{"compound": "unpassivated Ru(0001) surface", "system": "reaction aniline → NHPh* + H* (dissociative adsorption), in-plane supercell area 1.01 nm²", "method": "RPBE//r²SCAN+rVV10", "remark": "r2SCAN+rVV10 missed its lab check on barriers", "ΔE‡ (from the adsorbed state) [eV]": 0.90, "ΔE‡ measured from the infinitely separated reactants [eV]": 0.02, "energy barrier of the reverse step [eV]": 0.60}
{"compound": "(111)-oriented rhodium with a clean surface", "system": "etch step NF3(g) → 2 F (each on 2 Rh) + F (on 3 Rh) + N (on 3 Rh) (NF3 breaking its N-F bond), 0.99 nm² slab cell", "method": "r²SCAN+rVV10", "remark": "not checked against measurements; r2SCAN+rVV10's magnetism here may be an artefact", "barrier height measured from the adsorbed state [eV]": 0.05, "relative energy of the transition state, with the separated reactants as zero [eV]": -0.55, "Eb,rev [eV]": 6.44, "overall barrier (largest rise from any state to a later one) [eV]": 0.05}
{"compound": "β-Si3N4(0001) slab covered with 6.0 Cl/nm² and 6.0 NH/nm²", "system": "etch step (*N)2(*NH)SiCl + HF(g) → (*N)2(*NH)SiF + HCl(g) (HF replacing Cl), A_cell = 1.50 nm²", "method": "r²SCAN+rVV10", "remark": "this method missed its lab check on barriers", "barrier height ΔE‡ above the adsorbed pre-reaction complex [eV]": 1.63, "transition-state energy minus the sum of the isolated reactant energies [eV]": 1.43, "E(TS) − E(adsorbed products) [eV]": 2.28}
{"compound": "H-terminated Si0.5Ge0.5(100)-(2×1) with one H per dimer atom", "system": "etch step (*Ge)(*GeH)(*Si)SiF + HF(g) → (*GeH)(*Si)SiF2 + *GeH (HF breaking the Si-Ge back bond), Si site, nearest neighbors before the step: F 1.61 Å, Si 2.36 Å, Ge 2.39 Å, Ge 2.46 Å, bond broken: 2.39 Å, cell area: 1.22 nm²", "method": "r²SCAN+rVV10", "remark": "this method missed its lab check on barriers; one random arrangement of the alloy", "barrier height ΔE‡ above the adsorbed pre-reaction complex [eV]": 1.46, "transition-state energy minus the sum of the isolated reactant energies [eV]": 1.07, "Ea (reverse) [eV]": 1.77}
{"compound": "amorphous SiO2 with 4.1 OH per nm²", "system": "reaction O-H* + (O)2Si(OEt)2* → (O)3Si(OEt)* + EtOH (later ligand exchange; following O-H* + Si(OEt)4 → O-Si(OEt)3* + EtOH and then O-H* + O-Si(OEt)3* → (O)2Si(OEt)2* + EtOH; the grafted Si is bonded to two O of the surface), 1.45 nm² cell", "method": "rev-vdW-DF2//r²SCAN+rVV10", "remark": "r2SCAN+rVV10 missed its lab check on barriers; may be largely strain; one patch of a glass that a learned potential made", "Ea [eV]": 1.72, "reverse activation barrier measured from the adsorbed final state [eV]": 0.93}
{"compound": "2×1-reconstructed Si(001), otherwise H-terminated", "system": "reaction NH3(g) → NH2* + H* (dissociative adsorption) at the two atoms of one dimer (bare Si and bare Si), in-plane supercell area 2.36 nm²", "method": "rev-vdW-DF2//r²SCAN+rVV10", "remark": "r2SCAN+rVV10 missed its lab check on barriers", "ΔE‡ (from the adsorbed state) [eV]": 0.77, "ΔE‡ measured from the infinitely separated reactants [eV]": -0.51, "energy barrier of the reverse step [eV]": 1.69}
{"compound": "amorphous HfO2 with 6.7 OH/nm²", "system": "reaction Hf(NEtMe)4 → HfC12H32N4(H)* (in which the surface's O-H bond parts, with what it took from the surface in brackets; Hf(NEtMe)4 = tetrakis(ethylmethylamido)hafnium) at a full inhibitor layer of aniline (bound by aniline + OH* → C6H6N* + H2O; 4.2 per nm²), in-plane cell area 1.19 nm²", "method": "r²SCAN+rVV10", "remark": "not checked against measurements; a surface atom is drawn up, over an unknown barrier; an unconfirmed saddle; crowded by its periodic images; one patch of a glass that a learned potential made", "barrier height measured from the adsorbed state [eV]": 2.06}
{"compound": "hydroxyl-terminated α-Al2O3(0001), 15.3 bridging OH per nm²", "system": "reaction O-Hf(NEtMe)3* + H2O → O-Hf(NEtMe)2(OH)* + HNEtMe (co-reactant's ligand exchange; following O-H* + Hf(NEtMe)4 → O-Hf(NEtMe)3* + HNEtMe; the grafted Hf is bonded to one O and two OH of the surface), in-plane supercell area 1.37 nm²", "method": "r²SCAN+rVV10", "remark": "this method missed its lab check on barriers", "ΔE‡ (from the adsorbed state) [eV]": 0.86, "ΔE‡ measured from the infinitely separated reactants [eV]": 0.20, "reverse activation barrier measured from the adsorbed final state [eV]": 1.49}